Computed values

harmonic transition-state theory on RPBE//rev-vdW-DF2 run on the reaction CH4* → CH3* + H* on Rh(111) precovered with 6.0 CH3 per nm², 1.01 nm² cell (remark: the search may have missed a lower arrangement of the layer; the reactant is unbound in this method, so this means little) finished: log10 of the forward rate constant in s⁻¹ (200 °C) = 2.2, log10 of the forward rate constant in s⁻¹ (300 °C) = 3.6, log10 of the forward rate constant in s⁻¹ (400 °C) = 4.6
HSE06-D3(BJ)//r2SCAN+rVV10 run on amorphous Si3N4 with NH2 and NH surface densities of 4.3 and 4.3 nm⁻², etch step (*N)SiF3 + HF(g) + HF(g) → *NH + HF(g) + SiF4(g) (HF breaking the last Si-N back bond, with a second HF as the proton's relay; once the site has reacted with 2 HF; the site also has a dative bond to *NH2), at the Si that starts bonded to F at 1.61, F at 1.61, F at 1.63, N at 1.73 and N at 2.15 Å, whose 1.73 Å bond breaks, 1.16 nm² cell (remark: one patch of a glass that a learned potential made; one site of one small amorphous model; the surface is metastable, as it has a lower form) finished: calculated gap of the thin slab with its surface states (before the step) = 4.64 eV, highest occupied level of the slab (before the step, relative to vacuum) = -5.59 eV, lowest unoccupied level of the slab (before the step, relative to vacuum) = -0.95 eV
HSE run on O-vacancy defect in an a-In-Zn-O film composition of In:Zn = 1:2 (atomic) (remark: a learned potential made the glass; not checked against measurements) finished: standard deviation over samples of the long-range migration barrier from the deepest site (charge +2) = 0.12 eV
rev-vdW-DF2 run on CHC(O)CC(C)O* + O* → CC(O)CC(C)O* + OH* step on the (321) surface of Mo (remark: this method missed its lab check) finished: activation barrier from the separately adsorbed reactants = 1.64 eV
B2GP-PLYP-D3(BJ)//ωB97X-D3(BJ) run on the gas-phase dissociative ionization e⁻ + O3 → O2⁺ + O + 2 e⁻, parent molecule: ozone (remark: this method's mean absolute error is over its lab check's limit) finished: thermochemical threshold energy at 0 K = 12.34 eV
rev-vdW-DF2 run on CH2OH adsorbed on Si-terminated IrSi(011) (axes b < a < c) finished: net Bader charge on the adsorbate = -0.35 e, work function change on adsorption (one adsorbate per 1.57 nm²) = -0.45 eV, highest harmonic wavenumber of the adsorbate = 3552 cm-1
r²SCAN run on hexagonal wurtzite Al0.67Sc0.33N with a cation-site Ti fraction of 2.08% and an anion-site C fraction of 2.08%, stress-free, one quasi-random Al31Sc16TiCN47 cell, single domain (remark: the same calculation in r2SCAN+rVV10 missed its lab check) finished: piezoelectric constant d33 = 22.4 pm/V, piezoelectric constant d31 = -8.0 pm/V, piezoelectric constant d15 = -2.1 pm/V, piezoelectric constant d33,f of a clamped film (along c) = 12.18 pm/V
a mean-field microkinetic model on optB88-vdW//rev-vdW-DF2 (worse than guessing on published processes) run on thermal atomic layer deposition of Ru on Ru(0001) using RuO4, NH3 and H2, pulsed in that order, doses: 10 Pa for 2 s then 100 Pa for 10 s then 100 Pa for 10 s, with 5 s purges (remark: this model missed its lab check; no growth of Ru, with solid RuO2 favoured; that may be false, as this functional puts deposition too far uphill) finished: net Ru growth per cycle (100 °C) = 0.031 atoms/nm²
r2SCAN+rVV10 run on SrTiO3 perovskite with 1 Ti on Sr sites and 1 strontium vacancy per 8 f.u., lowest arrangement found, stress-free, space group P1, pseudocubic axes a ≤ b ≤ c (remark: not checked against measurements; functionals give different space groups; the cell is polar, so this may be a frozen ferroelectric's response; omits the quantum motion that keeps real SrTiO3 non-polar; includes local shifts around the defects) finished: ionic polarization from formal charges = 46.4 μC/cm²
HSE06-D3(BJ)//r2SCAN+rVV10 run on hydroxylated beta-Ga2O3 (010) surface with 5.8 terminal and 5.8 bridging OH groups per square nanometre, reaction O-H* + Zr(NMe2)4 → O-Zr(NMe2)3* + HNMe2 (first ligand exchange), 1.37 nm² cell (remark: not checked against measurements) finished: reaction energy (from the separated reactants to the separated products, at the best site found) = -2.39 eV
HSE06 on r2SCAN geometries run on a-InGaZnO (In:Ga:Zn = 1:2:1), O atom (bonded to 2 Ga and 1 Zn; to 1 In, 2 Ga and 1 Zn without the defect; 3.04 Å from the defect) at interstitial H (charge -1; as H on metal; nearest metals Zn at 1.6 Å, In at 1.9 Å, Ga at 2.8 Å, In at 2.9 Å and In at 2.9 Å) (remark: such values missed their lab check; a learned potential made the glass; usually not the lowest form at this charge) finished: quadrupole coupling C_Q of ¹⁷O = 4.63 MHz
r²SCAN run on amorphous In-Zn mixed oxide with a molar In-to-Zn ratio of 1:3, In atom (bonded to 5 O; to 6 O without the defect; 2.10 Å from the defect) at an O vacancy (charge +2; the missing O was bonded to 2 In and 2 Zn; nearest metals In at 2.1 Å, Zn at 2.6 Å, Zn at 2.6 Å, In at 2.7 Å and Zn at 3.2 Å) (remark: not checked against measurements; a learned potential made the glass; includes a lasting rearrangement of the glass; without the cell's charged background, about 0.2 eV higher per unit of positive charge; with the core hole its sign may differ) finished: initial-state In 1s binding-energy shift (relative to its element's mean in the defect-free film) = 0.38 eV, initial-state In 1s binding-energy shift (relative to the same atom without the defect) = 0.43 eV